{"formula": "HfZr3O8", "sg": "Pmm2", "case": "uniaxially strained by -1% along [010]", "xc": "GGA-PBEsol", "lattice constant a [Å]": 3.600, "lattice constant b [Å]": 7.083, "lattice constant c [Å]": 5.170, "density [g/cm³]": 7.308, "mean distance to the nearest neighbour [Å]": 2.066, "shortest distance from Hf to its first shell of neighbours [Å]": 2.054}
{"formula": "Hf2ZrRuN4", "sg": "Pmmm", "xc": "r²SCAN", "lattice constant a [Å]": 3.212, "lattice constant b [Å]": 4.536, "lattice constant c [Å]": 6.192, "density [g/cm³]": 11.14, "mean distance to the nearest neighbour [Å]": 2.215, "shortest distance from Zr to its first shell of neighbours [Å]": 2.249}